Within r²SCAN, Sb on a Si site at the Si-terminated CoSi2(111)/N-terminated wurtzite AlN(000-1) coincidence interface (optimal segregation site, A = 1.10 nm² per solute, coincidence lattice of 9:13 surface meshes, azimuthal rotation 13.9°, AlN strained by 0.7% and 0.7%) (remark: an idealized interface, with no sites tried inside the AlN) is found to have a shortest Sb-Co distance from the solute of 2.43 Å, a shortest Sb-Si distance from the solute of 2.78 Å, a Bader charge of the Sb solute of 0.29 e and a Voronoi volume of the Sb solute of 17.2 Å³.
Within r²SCAN, Zr diffusion along the coincidence interface of Mo(001) with TiN(001) (8:9 heterointerface supercell, azimuthal angle 45°, misfit strain of -0.7% and -0.7% accommodated in TiN) (remark: this method missed its lab check; an idealized interface) is found to have a segregation energy from its most stable site in bulk Mo (negative if bound) of -1.54 eV.
The C-Cl pair (CO–ClO) in β-Ga2O3 [C2/m, No. 12] (charge 0, spin 1/2, on the O site with 3 Ga at a mean 1.91 Å and the O site with 4 Ga at a mean 2.01 Å, about Cs symmetry, nucleus: O with 3 Ga at 1.83 to 1.96 Å, 2.98 Å from the atom with the most spin, mean of 2 alike) was studied in HSE (remark: this charge is never the stable one), where its isotropic ¹⁷O hyperfine coupling a equals -24.3 MHz, its axial ¹⁷O hyperfine coupling b (A∥ = a + 2b) equals -6.34 MHz, its quadrupole coupling eQVzz/h of ¹⁷O equals 5.47 MHz, its field-gradient asymmetry η equals 0.38, its net spin on the atom (in its Voronoi cell) equals 0.037 electrons and its net s spin on the atom (in its PAW sphere) equals 0.003 electrons.
Within rev-vdW-DF2, CH2C(O)CHCC_ads on rhodium (100) is found to have a net Bader charge on the adsorbate of -0.86 e, a work function change on adsorption (one adsorbate per 1.16 nm²) of -0.30 eV and a highest harmonic wavenumber of the adsorbate of 3097 cm-1.